Computed values

polar orthorhombic (Pca21) Hf₀.₅Zr₀.₅O₂ (on a (001) polar-phase template at -2% epitaxial strain, in its own energetically favored orientation, one Hf₁₆Zr₁₆O₆₄ quasirandom configuration) was studied in DFT-LDA (remark: not checked against measurements), where its energy relative to the polar orthorhombic Pca2_1 film equals -24.2 meV per formula unit. the antipolar Pbca phase of Hf₀.₅Zr₀.₅O₂ with Ca substituted on 3.12% of the cation sites and 1.56% of the O sites vacant for charge compensation (on a (111) polar-phase template at +2% epitaxial strain, in its own energetically favored orientation, one Zr₁₆Hf₁₅CaO₆₃ quasirandom configuration) was studied in DFT-LDA (remark: not checked against measurements), where its energy relative to the polar orthorhombic Pca2_1 film equals -3.6 meV per formula unit. Within DFT (PBEsol), tetragonal (P42/nmc) ZrO2 with Ca on 3.12% of the cation sites and compensating vacancies on 1.56% of the O sites (clamped to the polar phase's (111) plane at +2% biaxial strain, in its own lowest orientation, one quasi-random Zr31CaO63 cell) (remark: the same calculation in r2SCAN+rVV10 missed its lab check; the tetragonal cell is distorted, and is tetragonal only on average) is found to have an energy relative to the polar orthorhombic Pca2_1 film of 8.7 meV per formula unit. tetragonal (P42/nmc) ZrO2 with Al on 6.25% of the cation sites and compensating vacancies on 1.56% of the O sites (clamped to the polar phase's (001) plane at -3% biaxial strain, in its own lowest orientation, one quasi-random Zr30Al2O63 cell) was studied in DFT-LDA (remark: the same calculation in r2SCAN+rVV10 missed its lab check), where its energy relative to the polar orthorhombic Pca2_1 film equals -49.7 meV per formula unit. Within DFT (PBEsol), ferroelectric orthorhombic (Pca2_1) HfO₂ with 1.56% uncompensated oxygen vacancies (per O site) (epitaxially constrained to the polar phase's +2% biaxially strained (001) plane, in its own most stable orientation, Hf₃₂O₆₃ cell) (remark: not checked against measurements) is found to have an energy relative to the polar orthorhombic Pca2_1 film of -9.7 meV per formula unit. polar Pca2₁ HfO₂ containing Sr on 3.12% of cation sites together with compensating O-site vacancies on 1.56% of O sites (on a (111) polar-phase template at -3% epitaxial strain, in its own energetically favored orientation, one Hf₃₁SrO₆₃ quasirandom configuration) was studied in r2SCAN meta-GGA (remark: not checked against measurements), where its energy relative to the polar orthorhombic Pca2_1 film equals -0.4 meV per formula unit. the antipolar Pbca phase of ZrO₂ with Y substituted on 6.25% of the cation sites and 1.56% of the O sites vacant for charge compensation (on a (001) polar-phase template at +1% epitaxial strain, in its own energetically favored orientation, one Zr₃₀Y₂O₆₃ quasirandom configuration) was studied in DFT (PBEsol) (remark: not checked against measurements), where its energy relative to the polar orthorhombic Pca2_1 film equals -10.0 meV per formula unit. Within r²SCAN+rVV10, tetragonal (P42/nmc) ZrO2 with Sr on 3.12% of the cation sites and compensating vacancies on 1.56% of the O sites (clamped to the polar phase's (111) plane at +2% biaxial strain, in its own lowest orientation, one quasi-random Zr31SrO63 cell) (remark: this method missed its lab check; the tetragonal cell is distorted, and is tetragonal only on average) is found to have an energy relative to the polar orthorhombic Pca2_1 film of 4.4 meV per formula unit. Within r2SCAN meta-GGA, Sc-doped tetragonal (P42/nmc) ZrO₂ with Sc on 6.25% of cation sites and compensating vacancies on 1.56% of O sites (on a (001) polar-phase template at -3% epitaxial strain, in its own energetically favored orientation, one Zr₃₀Sc₂O₆₃ quasirandom configuration) (remark: the same calculation in r2SCAN+rVV10 missed its lab check) is found to have an energy relative to the polar orthorhombic Pca2_1 film of -20.6 meV per formula unit. ferroelectric orthorhombic (Pca2_1) HfO₂ with 3.12% uncompensated oxygen vacancies (per O site) (epitaxially constrained to the polar phase's 0% biaxially strained (001) plane, in its own most stable orientation, Hf₃₂O₆₂ cell) was studied in DFT (PBEsol) (remark: not checked against measurements), where its energy relative to the polar orthorhombic Pca2_1 film equals 0.0 meV per formula unit. tetragonal (P42/nmc) Hf0.5Zr0.5O2 with Ce on 6.25% of the cation sites (clamped to the polar phase's (111) plane at -1% biaxial strain, in its own lowest orientation, one quasi-random Hf15Zr15Ce2O64 cell) was studied in r2SCAN meta-GGA (remark: the same calculation in r2SCAN+rVV10 missed its lab check), where its energy relative to the polar orthorhombic Pca2_1 film equals 41.7 meV per formula unit. Within r2SCAN meta-GGA, non-polar orthorhombic (Pbcn) Hf0.5Zr0.5O2 with Ti on 6.25% of the cation sites (clamped to the polar phase's (001) plane at 0% biaxial strain, in its own lowest orientation, one quasi-random Hf15Zr15Ti2O64 cell) (remark: not checked against measurements) is found to have an energy relative to the polar orthorhombic Pca2_1 film of 46.8 meV per formula unit. the antipolar Pbca phase of Hf₀.₅Zr₀.₅O₂ with Y substituted on 6.25% of the cation sites and 1.56% of the O sites vacant for charge compensation (on a (111) polar-phase template at 0% epitaxial strain, in its own energetically favored orientation, one Hf₁₅Zr₁₅Y₂O₆₃ quasirandom configuration) was studied in HSE06 on r²SCAN+rVV10 geometries (remark: not checked against measurements), where its energy relative to the polar orthorhombic Pca2_1 film equals -6.6 meV per formula unit. Within DFT (PBEsol), Hf₀.₅Zr₀.₅O₂ in the antipolar Pbca structure with a cation-site Si doping level of 6.25% (on a (111) polar-phase template at -2% epitaxial strain, in its own energetically favored orientation, one Hf₁₅Zr₁₅Si₂O₆₄ quasirandom configuration) (remark: not checked against measurements) is found to have an energy relative to the polar orthorhombic Pca2_1 film of 4.7 meV per formula unit. the nonpolar orthorhombic Pbcn polymorph of HfO₂ at an Mg cation fraction of 3.12% and a compensating O-vacancy site fraction of 1.56% (on a (111) polar-phase template at +3% epitaxial strain, in its own energetically favored orientation, one Hf₃₁MgO₆₃ quasirandom configuration) was studied in r²SCAN+rVV10 (remark: not checked against measurements), where its energy relative to the polar orthorhombic Pca2_1 film equals 30.5 meV per formula unit. Within DFT (PBEsol), Sc-doped monoclinic Hf₀.₅Zr₀.₅O₂ (P21/c) with Sc on 6.25% of cation sites and charge-compensating vacancies on 1.56% of O sites (on a (001) polar-phase template at -3% epitaxial strain, in its own energetically favored orientation, one Hf₁₅Zr₁₅Sc₂O₆₃ quasirandom configuration) (remark: not checked against measurements) is found to have an energy relative to the polar orthorhombic Pca2_1 film of -42.9 meV per formula unit. monoclinic (P21/c) ZrO2 with Ce on 6.25% of the cation sites (clamped to the polar phase's (001) plane at -2% biaxial strain, in its own lowest orientation, one quasi-random Zr30Ce2O64 cell) was studied in DFT-LDA (remark: not checked against measurements), where its energy relative to the polar orthorhombic Pca2_1 film equals -11.7 meV per formula unit. Within DFT (PBEsol), polar Pca2₁ Hf₀.₅Zr₀.₅O₂ containing Ga on 6.25% of cation sites together with compensating O-site vacancies on 1.56% of O sites (on a (001) polar-phase template at +2% epitaxial strain, in its own energetically favored orientation, one Hf₁₅Zr₁₅Ga₂O₆₃ quasirandom configuration) (remark: not checked against measurements) is found to have an energy relative to the polar orthorhombic Pca2_1 film of -11.8 meV per formula unit. tetragonal (P42/nmc) ZrO2 with Ba on 3.12% of the cation sites and compensating vacancies on 1.56% of the O sites (clamped to the polar phase's (111) plane at +1% biaxial strain, in its own lowest orientation, one quasi-random Zr31BaO63 cell) was studied in DFT (PBEsol) (remark: the same calculation in r2SCAN+rVV10 missed its lab check; the tetragonal cell is distorted, and is tetragonal only on average), where its energy relative to the polar orthorhombic Pca2_1 film equals 14.2 meV per formula unit. Within DFT-LDA, polar Pca2₁ ZrO₂ containing Gd on 6.25% of cation sites together with compensating O-site vacancies on 1.56% of O sites (on a (001) polar-phase template at -1% epitaxial strain, in its own energetically favored orientation, one Zr₃₀Gd₂O₆₃ quasirandom configuration) (remark: not checked against measurements) is found to have an energy relative to the polar orthorhombic Pca2_1 film of 0.0 meV per formula unit. Within DFT-LDA, antipolar orthorhombic (Pbca) HfO2 with Al on 6.25% of the cation sites and compensating vacancies on 1.56% of the O sites (clamped to the polar phase's (001) plane at +1% biaxial strain, in its own lowest orientation, one quasi-random Hf30Al2O63 cell) (remark: not checked against measurements) is found to have an energy relative to the polar orthorhombic Pca2_1 film of -3.0 meV per formula unit. Within r2SCAN meta-GGA, polar Pca2₁ Hf₀.₅Zr₀.₅O₂ containing La on 6.25% of cation sites together with compensating O-site vacancies on 1.56% of O sites (on a (111) polar-phase template at 0% epitaxial strain, in its own energetically favored orientation, one Hf₁₅Zr₁₅La₂O₆₃ quasirandom configuration) (remark: not checked against measurements) is found to have an energy relative to the polar orthorhombic Pca2_1 film of 0.0 meV per formula unit. monoclinic HfO₂, space group P21/c, with Ti substituted on 6.25% of the cation sublattice (on a (111) polar-phase template at -1% epitaxial strain, in its own energetically favored orientation, one Hf₃₀Ti₂O₆₄ quasirandom configuration) was studied in r2SCAN meta-GGA (remark: not checked against measurements; the monoclinic phase is strongly distorted), where its energy relative to the polar orthorhombic Pca2_1 film equals -5.7 meV per formula unit. Within DFT-LDA, Al-doped tetragonal (P42/nmc) Hf₀.₅Zr₀.₅O₂ with Al on 6.25% of cation sites and compensating vacancies on 1.56% of O sites (on a (001) polar-phase template at -2% epitaxial strain, in its own energetically favored orientation, one Hf₁₅Zr₁₅Al₂O₆₃ quasirandom configuration) (remark: the same calculation in r2SCAN+rVV10 missed its lab check) is found to have an energy relative to the polar orthorhombic Pca2_1 film of -2.9 meV per formula unit.